Calculations on the etch step (*Si)2GeH2 + H(g) → (*Si)GeH3 + *Si• (H• breaking the Ge-Si back bond, from the Ge side; once the site has reacted with 1 H2) on Si$_{0.5}$Ge$_{0.5}$(100) (2×1) reconstruction with one H on each atom of the dimers (at a site where one Ge atom starts bonded to H at 1.53, H at 1.54, Si at 2.39, Si at 2.40 Å, 1.22 nm² cell) with r²SCAN+rVV10 (remark: one random arrangement of the alloy) yield a ZPE correction to the reaction energy (separated reactants → product) of 0.19 eV.
With r²SCAN+rVV10, we obtain for the reaction PH3(g) → PH2* + H* (dissociative adsorption) at facing atoms of two dimer rows (bare Si and bare Si) on unpassivated, adsorbate-free Si(001) surface, 2×1 (2.36 nm² cell) (remark: a state with two lone dangling bonds may have a lower, spin-polarized form) a ZPE correction to the reaction energy, separated reactants → product of 0.06 eV.